DFT results

At the transition-state theory on HSE06-D3(BJ)//r2SCAN+rVV10 with a CCSD(T) cluster correction level, the reaction SiH2* → Si* + H2(g) (elimination from an adsorbed fragment; the group's H leaves with one of its own H atoms) bridging the two atoms of one dimer (Si and Si) on H-terminated Si(001)-(2×1) except at the reaction site (lateral cell area of 2.36 nm²) (remark: not checked against measurements; a higher saddle may lie on the way) shows a log10 of the rate constant in s⁻¹ at 400 °C of -0.8, a log10 of the rate constant in s⁻¹ at 600 °C of 2.6, a log10 of the rate constant in s⁻¹ at 800 °C of 4.8 and a log10 of the rate constant in s⁻¹ at 1000 °C of 6.3.